With HSE, we obtain for a C–Zn defect pair (CO–ZnAl) in α-alumina (charge 0, spin 1/2, about C1 symmetry, nucleus: Al with 5 O at 1.80 to 2.03 Å and 1 C at 2.00 Å, 2.0 Å from the atom with the most spin) (remark: this charge is never the stable one; the isotropic part lacks core polarization) an isotropic hyperfine parameter a for ²⁷Al of 18.3 MHz and an axial part b of the aluminum-27 hyperfine interaction (A∥ = A$_{iso}$ + 2b) of 5.65 MHz.
Calculations on Ca substituting for Al (CaAl) in AlN (aluminum nitride) (charge +1, spin 1, about Cs symmetry, nucleus: Al with 4 N at 1.86 to 1.91 Å, 1.91 Å from the atom with the most spin, mean of 2 alike) with DD-PBE0 on HSE06 geometries (remark: the isotropic part lacks core polarization) yield an isotropic hyperfine parameter a for ²⁷Al of -12.5 MHz and an axial part b of the aluminum-27 hyperfine interaction (A∥ = A$_{iso}$ + 2b) of 0.48 MHz.
With DD-PBE0 on HSE06 geometries, we obtain for Al on Ge's site next to Al on Ge's site in rutile GeO2 in P42/mnm (charge -1, spin 1/2, about Cs symmetry, nucleus: Al with 6 O at 1.84 to 1.97 Å, part of the defect, 1.97 Å from the atom with the most spin) (remark: the isotropic part lacks core polarization) an isotropic hyperfine parameter a for ²⁷Al of -14.9 MHz and an axial part b of the aluminum-27 hyperfine interaction (A∥ = A$_{iso}$ + 2b) of 0.96 MHz.